Cd4Cu3 (I4/mmm, tetragonal) / r2SCAN meta-GGA / density of states N(E) averaged over approximately E_F ± 0.2 eV 0.251 states/eV per atom
TaCoIrNi (Pmmm, orthorhombic) / vdW-DF-C09 (remark: doubtful: it includes the strain energy of another functional's geometry) / formation energy from the elements -0.5 eV/atom
In4Ga2Te3Se3 (P3m1, trigonal), +2.4% biaxial strain in the (0001) plane / vdW-DF (remark: doubtful: the gap is so narrow that the bands may be crossed or inverted) / calculated energy gap 0.0 eV
Mg4SiGe3P2As6 (P1), +1.5% uniaxial strain along [001], other dimensions held / HSE06 hybrid DFT / calculated lowest direct bandgap 1.858 eV
C12H12O4 (C2/m, monoclinic), at 3 GPa / rVV10 / calculated energy gap 4.1 eV
TiNi2Pt (P4/mmm) / r2SCAN meta-GGA / density of states N(E) averaged over approximately E_F ± 0.2 eV 0.262 states/eV per atom / Fermi velocity averaged over the Fermi surface 2.763 10⁵ m/s
Ti4Mn2Rh4Au2Al3Ga (Fmm2, orthorhombic), +3% uniaxial strain along [010] / r2SCAN meta-GGA / average volume per atom 14 A^3/atom
Sc5Pt4Sn (P4/mmm), +1.6% uniaxial strain along [100] / r2SCAN meta-GGA / theoretical density 9.896 g cm⁻³ / average nearest-neighbor distance 2.876 Å / maximum first-shell Sc–neighbour separation r_max 3.322 Å
Mn2FeAl3 (P4/mmm, tetragonal), +2% biaxial strain in the (001) plane / DFT (PBEsol) / magnetic moment 0.0 μB/atom
PbSnCdSe3 (I4mm, tetragonal) / PET-OMAD-S (machine-learned potential) (remark: without LO-TO splitting) / top zone-centre optical mode 158 cm⁻¹
Ga2B2N3As (P3m1, trigonal) / LAK / reflectance at 589 nm 77.45 % / n at 589 nm 0.578 / optical constant k at λ = 589 nm 2.787 / n at 193 nm 1.444 / optical constant k at λ = 193 nm 1.689
β-SnSe (Cmcm) / rev-vdW-DF2 / formation energy from the elements -0.5 eV/atom [measured: formation enthalpy = -94.5 kJ/mol (β, 298 K)]
Ga3Al2AsNP3 (C2221), +1.5% biaxial strain in the (001) plane / DFT (PBEsol) / average volume per atom 19 A^3/atom
CrCo3Sb4 (P-3m1, trigonal), spins 120° spiral / DFT-LDA / density of states N(E) averaged over approximately E_F ± 0.4 eV 0.797 states/eV per atom / largest atomic spin magnetic moment 2.349 μ_B / relative energy (ferromagnetic start = 0) 122.6 meV per Cr atom
GaAlPAs (Pmm2, orthorhombic), -3% biaxial strain in the (001) plane / MS2 / average volume per atom 21 A^3/atom
MgIrRhAl (F-43m, cubic), +1% biaxial strain in the (001) plane / PET-OMat-S (machine-learned potential) / average volume per atom 14 A^3/atom
Sn5SSe5Te4 (P3m1, trigonal), +1% biaxial strain in the (0001) plane / r2SCAN+D3(BJ) / relative change in the (0001) interplanar spacing -1.131 %
C6H22F4N2Sn (P-1, triclinic) / DFT-LDA / electron effective mass 0.82 m_e
Lu2Cu2SrPbTe6 (Amm2, orthorhombic) / DFT (PBEsol) / hole effective mass (harmonic mean over directions) 0.665 m_e
As2SSe2 (C2/m, monoclinic) / LDA+SOC / hole effective mass (harmonic mean over directions) 0.423 m_e
Ni6SiSb (P4/mmm, tetragonal) / MACE-MPA-0 (machine-learned potential) / formation energy from the elements -0.3 eV/atom
Ag2MgZrSeS3 (Pm, monoclinic) / DFT (PBEsol) / G_Hill 20.50 GPa / E_VRH 53.38 GPa / Hill-averaged Poisson ratio 0.302 / v_L (polycrystal) 3.798 km s⁻¹ / transverse acoustic velocity v_T in polycrystalline form 2.022 km s⁻¹
Fe6AlSnC2 (Fm-3m) / optB86b-vdW+SOC / density of states N(E) averaged over approximately E_F ± 0.2 eV 1.198 states/eV per atom / largest atomic spin magnetic moment 0.951 μ_B / maximum absolute m_orb over all atomic sites 0.081 μ_B
YAgCuPb (F-43m) / DFT-LDA / density of states N(E) averaged over approximately E_F ± 0.2 eV 0.325 states/eV per atom / Fermi velocity averaged over the Fermi surface 8.622 10⁵ m/s